First-principles data

formula; space group; system; method; remark; magnetic moment [μB per atom]
(001)-oriented Cu4MnTe4 surface; I-42m; film 5.9 angstroms in thickness; PBEsol; -; 0.4
Na2UI6; R-3; sheet, 1 layer; LDA+U; -; 0.2
WCo2Ni; -; film with its surfaces parallel to the (100) planes, thickness ≈ 9 Å, indexed as {110} in the underlying tetragonal cell, Fe substituted for the outermost Co; GAM; -; 0.7
Li3SbNi2O6; C2/m; -; LDA+U; -; 0.3
NaOsOCl4; C2/m; sheet, 1 layer; v2-sregTM; doubtful; 0.1
GdTe3; Cmcm; two-dimensional crystal, 1L; rVV10+SOC; -; 1.7
FeCo4Al5; P4/mmm; -; PBEsol; -; 0.0
Ru2IrO6; -; film with its surfaces parallel to the (0001) planes, roughly 8 Å in thickness, a {111} face of the cubic parent, outermost oxygen substituted with selenium; PBEsol; -; 0.3